DFT results

r2SCAN meta-GGA gives Zr5O4N4 (F-43m) an electronic contribution to the dielectric constant from r2SCAN of 5.69.
HSE06 hybrid DFT gives tellurium trioxide (TeO3) (Im-3) a ΔE_f of -0.75 eV per atom. In the lab, TeO3 (R-3c) shows a formation enthalpy of -348 kJ/mol (298 K).
TASK gives Nd2HfBO2N3 (Pnma) (remark: 4f levels left out) a calculated E_g,dir^TASK − E_g,fund^TASK of 0.19 eV.
r2SCAN+rVV10 gives NaLi2Ti8Ga7Al2 (Cmcm) a ΔE_f of -0.45 eV per atom.